Within TASK, Na2PbZnF6 (space group Fm-3m) is found to have a CBM effective mass of 0.71 m_e.
Within MS-B86bl, Rb2InBiIBr5 (space group #1) is found to have a CBM effective mass of 0.27 m_e.
PbCdSe2 (space group Pmc21) was studied in DFT-PBEsol, where its CBM effective mass equals 0.45 m_e.
Within DFT (r2SCAN), SrCa5Te6 (space group #12) (remark: doubtful) is found to have a CBM effective mass of 0.36 m_e.
Within WC, Mg3Zn2O5 (space group #166) is found to have a CBM effective mass of 0.29 m_e.
Within DFT (r2SCAN), SrPb2Br5Cl (space group Cm) is found to have a CBM effective mass of 0.81 m_e.
La2TlO4F (space group #12) was studied in DFT (r2SCAN), where its CBM effective mass equals 0.37 m_e.
Within DFT (LDA), Na2YSbSe4 (space group #10) is found to have a CBM effective mass of 0.21 m_e.
Within MS1, Na4Cu2PSb (space group #38) is found to have a CBM effective mass of 0.25 m_e.
Within DFT (LDA), VFe4AlSi2 (space group R-3m) (remark: doubtful: the gap is so narrow that the bands may be inverted) is found to have a CBM effective mass of 1.84 m_e.
Na2Li2Zn2SeS3 (space group Cm) was studied in hybrid DFT (HSE06), where its CBM effective mass equals 0.22 m_e.
Within DFT-PBEsol, Ba2AlNbO6 (space group #225) (remark: doubtful) is found to have a CBM effective mass of 0.96 m_e.
Within r2SCAN+rVV10, GaBNAs (space group P-6m2) is found to have a CBM effective mass of 0.10 m_e.
Within r2SCAN+rVV10, Sr3Al2O6 (space group #139) is found to have a CBM effective mass of 0.61 m_e.
SbAs3O2S4 (space group #8) was studied in rVV10, where its CBM effective mass equals 0.49 m_e.
Tl7InS4 (space group #156) was studied in SCAN+rVV10, where its CBM effective mass equals 0.22 m_e.
LiHfNO (space group #59) was studied in TASK, where its CBM effective mass equals 0.64 m_e.
LiSr2AsO (space group #123) was studied in DFT (r2SCAN), where its CBM effective mass equals 0.21 m_e.
K3TlF4 (space group Pm-3m) was studied in DFT (r2SCAN), where its CBM effective mass equals 0.70 m_e.
Within DFT (r2SCAN), SrCdSbH (space group #156) is found to have a CBM effective mass of 0.25 m_e.
HfTiSnO6 (space group #149) was studied in revTPSS, where its CBM effective mass equals 0.82 m_e.
Al3PAsSb (space group #8) was studied in DFT (r2SCAN) (remark: doubtful), where its CBM effective mass equals 0.33 m_e.
Within DFT (r2SCAN), Be2Hg2STe3 (space group #25) is found to have a CBM effective mass of 0.10 m_e.
LaAlB2O6 (space group #148) was studied in AM05 (remark: doubtful), where its CBM effective mass equals 5.80 m_e.
CaSnC4N4S4 (space group C2) was studied in DFT-PBEsol, where its CBM effective mass equals 0.78 m_e.
Within DFT (r2SCAN), RbLi2VO4 (space group #121) is found to have a CBM effective mass of 3.70 m_e.
Within DFT-PBEsol, NaLi2PBr6 (space group #148) (remark: doubtful: two programs disagree under PBEsol) is found to have a CBM effective mass of 0.81 m_e.
Within DFT-PBEsol, TaIrSi (space group #216) is found to have a CBM effective mass of 0.24 m_e.
Within r2SCAN+D3(BJ), FrScTe2 (space group #194) is found to have a CBM effective mass of 0.57 m_e.
Within DFT-PBEsol, Rb3CuI2 (space group #71) (remark: doubtful) is found to have a CBM effective mass of 0.70 m_e.
Within DFT (r2SCAN), Cu2O3 (space group #43) is found to have a CBM effective mass of 1.09 m_e.
RbKPtC2 (space group P3m1) was studied in DFT-PBEsol, where its CBM effective mass equals 0.26 m_e.